Computed values

Calculations on the reaction RuO4 → RuO3* + O* at a full inhibitor layer of pyrrole (bound by pyrrole → C4H4N* + ½ H2; 3.9 per nm²), less one molecule per cell, on pristine TiN(100) (1.78 nm² supercell, gas pressure 10 Pa) with transition-state theory on rev-vdW-DF2//r²SCAN+rVV10 (remark: not checked against measurements; an unconfirmed saddle; the inhibitors move aside, over an unknown barrier; with estimated vibrations) yield a log10 of the reactive sticking probability at 250 °C of 0.0.